DFT results

Crystal	Method	D-band centre [eV]	Lowest exchange energy with the second layer [eV]	Overpotential of oxygen reduction [V]	Overpotential of hydrogen evolution [V]	Dissolution potential [V]
Rh on Pt(111)	VASP (RPBE)	-1.50	-0.45	1.40	0.29	0.657